{"formula": "rhombohedral CdPb2As2 (cadmium lead arsenide)", "sg": "R-3m, rhombohedral", "xc": "rVV10", "minimum optical phonon frequency ω_min at the Γ point (imaginary modes negative) [1/cm]": 38.94}
{"formula": "Cs2NaLiZn2O4", "sg": "Cm", "xc": "r2SCAN meta-GGA", "E_f [eV per atom]": -1.53}